Calculated properties

DFT-PBEsol predicts that titanium nitride (TiN) (Fm-3m, #225) (tensile axis ∥ [211], all other σ_ij = 0) has a true tensile stress (at 1% tensile strain) of 4.69 GPa, a true tensile stress (at 2.5% tensile strain) of 11.3 GPa, a true tensile stress (at 5% tensile strain) of 21.3 GPa, a true tensile stress (at 7.5% tensile strain) of 29.7 GPa, a true tensile stress (at 10% tensile strain) of 36.4 GPa and a true tensile stress (at 12.5% tensile strain) of 40.9 GPa.

DFT-PBEsol predicts that Si (Fd-3m, #227) (stretched along [100] with all other stress components relaxed to a constant 2 GPa hydrostatic tension, stress and strain in excess of their hydrostatic values) has a true tensile stress (at 15% tensile strain) of 18.5 GPa, a true tensile stress (at 17.5% tensile strain) of 20.9 GPa, a true tensile stress (at 20% tensile strain) of 22.9 GPa, a true tensile stress (at 22.5% tensile strain) of 24.1 GPa, a true tensile stress (at 25% tensile strain) of 24.8 GPa and a true tensile stress (at 27.5% tensile strain) of 24.4 GPa.

DFT-PBEsol gives Rh (Fm-3m) (in tension along [110], other stresses relaxed) a true tensile stress (at 11.2% tensile strain) of 22.2 GPa and a true tensile stress (at 12.5% tensile strain) of 21.3 GPa.

DFT-PBEsol gives W (Im-3m) (in tension along [110], other stresses relaxed) a true tensile stress (at 1% tensile strain) of 3.94 GPa, a true tensile stress (at 2.5% tensile strain) of 9.71 GPa, a true tensile stress (at 5% tensile strain) of 18.5 GPa, a true tensile stress (at 7.5% tensile strain) of 26.4 GPa, a true tensile stress (at 10% tensile strain) of 32.5 GPa and a true tensile stress (at 12.5% tensile strain) of 37.3 GPa.